We ran GGA-PBEsol on Co1 Mn3 Ni4 [P4/mmm, No. 123] (+2.4% [110] uniaxial strain) (remark: not the ground state) and found that its net magnetization is 1.0 Bohr magnetons per atom.
We ran r²SCAN on K2NiF4-type Rb2MnF4 (remark: not the ground state) and found that its net magnetization is 0.7 Bohr magnetons per atom.
When As1 Ti1 [P-6m2, No. 187] (ε_biax = -3% in the (0001) plane) is calculated with AM05, the net magnetization is 0.2 Bohr magnetons per atom.
We ran HSE03 on Dy2 O2 Se1 [P-3m1, No. 164] and found that its net magnetization is 2.0 Bohr magnetons per atom.
When S3 Se1 V2 [Pm, No. 6] is calculated with LDA, the net magnetization is 0.2 Bohr magnetons per atom.
When Cu1 Eu2 P2 Pd1 [P-6m2, No. 187] (in the Ca2PdCuP2 lattice) is calculated with HSE06, the net magnetization is 2.3 Bohr magnetons per atom.
When Fe5 Pt1 [Cmmm, No. 65] is calculated with GGA-PBEsol, the net magnetization is 2.3 Bohr magnetons per atom.
We ran GGA-PBEsol on Cu2MnGeS4 [I-4] and found that its net magnetization is 0.0 Bohr magnetons per atom.
We ran MGGAC on MnHfF6 [Fm-3m] and found that its net magnetization is 0.6 Bohr magnetons per atom.
When CuCo5 [P-62m] is calculated with optB88-vdW, the net magnetization is 1.3 Bohr magnetons per atom.
When Cu2 Ga2 O5 [R3m, No. 160] is calculated with r2SCAN+D3(BJ), the net magnetization is 0.2 Bohr magnetons per atom.
We ran HSE03 on MnNi4Ga3 [R-3m] and found that its net magnetization is 0.6 Bohr magnetons per atom.